Simulation summary

atomic oxygen on Ru(0001) precovered with a monolayer of H at fcc hollow sites, surface coverage 0.99 /nm² by RPA@PBEsol//r²SCAN+rVV10 (remark: not checked against measurements; at best metastable, as a reacted form is lower in r2SCAN+rVV10; a bond of the surface opens) -> adsorption energy (negative if bound) -3.15 eV
pyridine adsorbed on Si(100)-(2×1), with one Cl on each dimer atom, associative (non-dissociative) adsorption at 0.85 nm⁻² by ωB97M-V//r²SCAN+rVV10 (remark: not checked against measurements) -> adsorption energy (negative if bound) -0.33 eV
AlMe2Cl adsorbed on bare α-Al2O3(0001), coverage 0.73 per nm², intact by HSE06-D3//r²SCAN+rVV10 (remark: not checked against measurements; counts from the monomer, though the vapour can be largely dimers) -> adsorption energy (negative if bound) -4.56 eV
adsorbed O3 on amorphous SiO2 at an OH coverage of 4.1 groups per nm², associative (non-dissociative) adsorption at 0.69 nm⁻² by ωB97M-V//r²SCAN+rVV10 (remark: the same calculation in r2SCAN+rVV10 missed its lab check; one small patch, and a learned potential made the glass; the surface is metastable, as it has a lower form) -> adsorption energy (negative if bound) -0.35 eV
CH3N(CH3)CH2CH2NCH2* on Si-terminated CoSi2(111) by r²SCAN+rVV10//rev-vdW-DF2 (remark: the same calculation in rev-vdW-DF2 missed its lab check) -> adsorption energy (negative if bound) -2.40 eV, formation energy (against CH4(g), NH3(g) and H2(g)) 4.58 eV
atomic O adsorbed on hydroxylated monoclinic HfO2(-111), with 2.3 terminal OH and 2.3 bridging OH per nm², surface coverage 0.76 /nm² by RPBE-D3//r²SCAN+rVV10 (remark: not checked against measurements) -> adsorption energy (negative if bound) -2.34 eV, adsorption energy (against half a free O2 molecule) 0.56 eV
HF on clean Mo(110), associative (non-dissociative) adsorption at 0.89 nm⁻² by RPA@PBEsol//r²SCAN+rVV10 (remark: not checked against measurements; at best metastable, as a reacted form is lower in r2SCAN+rVV10) -> adsorption energy (negative if bound) -0.12 eV
AlCl3 adsorbed on bare InAs(110), coverage 0.64 per nm², intact by ωB97M-V//r²SCAN+rVV10 (remark: the same calculation in r2SCAN+rVV10 missed its lab check; counts from the monomer, though the vapour can be largely dimers) -> adsorption energy (negative if bound) -2.17 eV
AlMe2Cl adsorbed on AlN(0001), with three F for every four top Al atoms, associative (non-dissociative) adsorption at 1.00 nm⁻² by HSE06-D3//r²SCAN+rVV10 (remark: not checked against measurements; the slab has an unscreened polarization field; counts from the monomer, though the vapour can be largely dimers; at best metastable, as a reacted form is lower in r2SCAN+rVV10; a bond of the surface opens) -> adsorption energy (negative if bound) -3.51 eV
HCl adsorption complex on hydroxylated wz-ZnO(10-10) (3.0 terminal OH/nm², 3.0 bridging OH/nm², 3.0 H2O/nm²), associative (non-dissociative) adsorption at 0.75 nm⁻² by ωB97M-V//r²SCAN+rVV10 (remark: not checked against measurements; at best metastable, as a reacted form is lower in r2SCAN+rVV10) -> adsorption energy (negative if bound) -0.37 eV
HCOOH/a-Si2N2O (surface groups per nm²: 1.7 NH2, 3.4 OH, 3.4 NH), associative (non-dissociative) adsorption at 0.85 nm⁻² by rev-vdW-DF2//r²SCAN+rVV10 (remark: not checked against measurements; one small patch, and a learned potential made the glass; the surface is metastable, as it has a lower form) -> adsorption energy (negative if bound) -0.90 eV
CH2CO adsorbed on Ir(111) precovered with 15.5 Zn per nm², 1.03 nm² cell by rev-vdW-DF2 (remark: this method missed its lab check on clean surfaces) -> adsorption energy (negative if bound) -0.36 eV, change in adsorption energy from the clean surface (positive if weaker) 1.48 eV
Sc(N(CH3)2)3 adsorbed on Sc/Si-terminated ScSi(010) (axes c < a < b) by r²SCAN+rVV10//rev-vdW-DF2 (remark: the same calculation in rev-vdW-DF2 missed its lab check; the program warned about an electronic state) -> adsorption energy (negative if bound) -4.07 eV, formation energy (against Sc(s), CH4(g), NH3(g) and H2(g)) 1.44 eV
HNMe2 adsorbed on TiN(111), with a full layer of NH in the places of the next N, associative (non-dissociative) adsorption at 1.08 nm⁻² by r²SCAN+rVV10 (remark: not checked against measurements; an idealized termination) -> adsorption energy (negative if bound) -0.43 eV
NH3 on clean Cu(100), associative (non-dissociative) adsorption at 0.99 nm⁻² by r²SCAN+rVV10 (remark: this method missed its lab check) -> adsorption energy (negative if bound) -0.89 eV
SiHF3 adsorbed on Si-terminated Mo3Si(110) by r²SCAN+rVV10//rev-vdW-DF2 (remark: the same calculation in rev-vdW-DF2 missed its lab check) -> adsorption energy (negative if bound) -0.93 eV, formation energy (against HF(g), SiH4(g) and H2(g)) -5.08 eV